RPBE run on trigonal Bi2In2Se5 (P-3m1) (remark: on (0001)) finished: double-layer capacitance (RPBE) = 12.0 μF/cm², potential of zero charge (RPBE) = -0.13 V
r2SCAN meta-GGA run on Li2Hf3N4 (R-3m), (0001) surface finished: E_vac − E_F = 2.8 eV
r2SCAN meta-GGA run on monoclinic LiCuBeAl2S5 (P21) finished: magnetic moment per atom = 0.0 μ_B/atom
r2SCAN+U run on GaCrMo2O8 (Cmm2) finished: cell volume per atom = 11 Å3/atom
r2SCAN, for its lowest face run on rhombohedral ZnAl (R-3m) finished: surface formation energy per unit area = 0.72 J m⁻², electron work function = 4.10 eV
r2SCAN+rVV10 run on trigonal GeSi11C12 (P3m1) finished: modulus of rigidity (G) = 199 GPa, Young modulus = 462 GPa
r2SCAN meta-GGA run on Sr2La2Sc2O7S (Cmmm), (110) surface finished: surface energy γ = 0.9 J m⁻²
r2SCAN+rVV10, quasi-harmonic to first order run on cubic Li2MgCl4 (Fd-3m) finished: direction-averaged linear expansion coefficient α_L(300 K) computed with the r2SCAN functional = 27.8 ×10⁻⁶ K⁻¹, r2SCAN Grüneisen parameter γ at 300 K = 1.51, isochoric temperature derivative of pressure at 300 K from r2SCAN = 2.82 MPa/K
r2SCAN meta-GGA run on monoclinic Mg2Pt13Ag5(001) surface (C2/m) (remark: on the Pt side of (001), next to Pt) finished: r2SCAN E_act for surface dissociation of H2O (gas-phase initial state) = 0.57 eV, dissociation barrier of adsorbed H2O (r2SCAN) = 0.91 eV, DFT-r2SCAN transition-state energy for bond cleavage in H2O = 0.57 eV, adsorption energy ΔE_ads of H2O dissociated into neighboring fragments, calculated with r2SCAN = 0.19 eV
r2SCAN meta-GGA run on orthorhombic Co2AlB2(041) surface (Cmmm) finished: surface energy γ = 1.6 J m⁻²
r2SCAN+U run on NiTi11O24 (Cmmm) finished: cell volume per atom = 10 Å3/atom
r2SCAN+U run on orthorhombic Sr2FeAlO5 (Ima2) finished: calculated bandgap energy = 2.3 eV
r2SCAN meta-GGA run on orthorhombic Pd3Au2Hg2Cd4 (Cmmm) finished: magnetic moment per atom = 0.0 μ_B/atom
r2SCAN meta-GGA run on trigonal BaSc6Se9 (P-31m) finished: surface energy of the most stable facet and termination = 0.34 J m⁻², electron work function for the energetically most favorable surface orientation and termination = 5.09 eV
r2SCAN meta-GGA run on orthorhombic ordered SmGe0.5Si0.5(111) surface (Amm2) finished: surface energy γ = 1.0 J m⁻²
r2SCAN meta-GGA run on rhombohedral Ta12Nb12In7C12 (R3m) finished: magnetic moment per atom = 0.0 μ_B/atom
r2SCAN+rVV10 run on tetragonal Zn3As2S2(103) surface (I41/amd) finished: surface energy γ = 0.6 J m⁻²
r2SCAN meta-GGA run on V4CoNi3Cu4 (P-1) finished: cell volume per atom = 12 Å3/atom
r2SCAN meta-GGA run on rhombohedral YCu3Au2 (R3m), neutral Cu-site vacancy, Cu-rich growth conditions finished: formation enthalpy = 0.7 eV
PET-MAD, on structures that it relaxed and DFT didn't run on Mg12Zn7Al2 (P-3), (0001) surface (remark: on (0001), next to Mg) finished: energy barrier for dissociating gaseous H2O on the surface from a machine learning force field (MLFF), with structures optimised by the same model = 0.28 eV, MLIP activation barrier E_a for dissociation of adsorbed H2O at MLIP-optimized geometries = 0.72 eV, transition-state energy E_TS for dissociative adsorption of H2O (ML force field for both relaxation and energies) = 0.28 eV, E_ads(dissociated H2O, adjacent fragments, MLIP//MLIP) = -2.02 eV
r2SCAN meta-GGA run on hexagonal Pr5Si4 (P6/mmm) (remark: 4f moments left out) finished: magnetic moment per atom = 0.1 μ_B/atom
r2SCAN+rVV10 run on hexagonal RbCdSF (P63mc) finished: formation enthalpy = -1.8 eV per atom
r2SCAN meta-GGA run on orthorhombic Ni7Ge3 (Cmmm) finished: density = 9.21 g/cc, decomposition energy ΔE_d (compound minus competing phases) = 54 meV/atom, crystal binding energy relative to isolated atoms = 4.62 eV per atom, DOS(E_F) = 0.36 per eV per atom
r2SCAN meta-GGA run on monoclinic Ag3SbO4 (P2/c) finished: cell volume per atom = 14 Å3/atom
r2SCAN meta-GGA run on C15 ScAl2 (Fd-3m), (100) surface finished: E_vac − E_F = 3.6 eV
r2SCAN meta-GGA run on tetragonal Bi2CuO6 (I4/m) (remark: with most of the surface rearranged) finished: average surface energy γ_avg of the Wulff particle = 0.45 J m⁻², surface area fraction of the dominant form on the equilibrium crystal shape = 26 %, equilibrium morphology flatness = 1, elongation of the equilibrium crystal habit = 1.47, ECS sphericity = 0.92, E_form (5 nm NP) = -0.694 eV per atom
HSE06 hybrid DFT run on NaYZn2S4 (P-3m1) finished: calculated direct band gap = 3.32 eV, calculated E_g (with SOC) = 2.95 eV
r2SCAN+rVV10 run on tetragonal HfVO4F(001) surface (P4/n) finished: ionization potential (IP) = 8.9 eV
r2SCAN+rVV10 run on monoclinic Ag2BeSiSe2S2 (Pc) finished: formation enthalpy = -0.6 eV per atom
r2SCAN+rVV10 run on Sc3Hg2N2 (R-3m) finished: formation enthalpy = -1.4 eV per atom
r2SCAN meta-GGA run on Pr8BiV4O20(AsO4)3 (I-42m) (remark: 4f levels left out) finished: calculated bandgap energy = 2.6 eV
r2SCAN+rVV10 run on tetragonal AgZnBeAlTe4 (I-4) finished: magnetic moment per atom = 0.0 μ_B/atom